Calculated properties

With DFT (r2SCAN), we obtain for a vanadium dopant on an Al site in InAlP<sub>2</sub> in #115 a Bader charge of the V atom in charge state +1 of 1.37 e, a Bader charge of the V atom in charge state 0 of 1.32 e and a Bader charge of the V atom in charge state -1 of 1.18 e. Calculations on a vanadium dopant on a Cu site in Cu<sub>2</sub>O in #224 with DFT (r2SCAN) yield a Bader charge of the V atom in charge state +2 of 1.44 e, a Bader charge of the V atom in charge state +1 of 1.27 e and a Bader charge of the V atom in charge state -1 of 1.26 e. With DFT (r2SCAN), we obtain for vanadium (V, which isn't a vacancy) on Nb's site in ferroelectric LiNbO3 in R3c a Bader charge of the V atom in charge state +4 of 2.30 e, a Bader charge of the V atom in charge state +3 of 2.31 e, a Bader charge of the V atom in charge state +2 of 2.33 e, a Bader charge of the V atom in charge state 0 of 2.35 e, a Bader charge of the V atom in charge state -1 of 2.21 e and a Bader charge of the V atom in charge state -2 of 2.00 e. With r²SCAN+rVV10, we obtain for a vanadium dopant on a Ga site in GaAlSb<sub>2</sub> in #115 (atomically ordered alloy) a Bader charge of the V atom in charge state 0 of 1.04 e and a Bader charge of the V atom in charge state -1 of 0.96 e.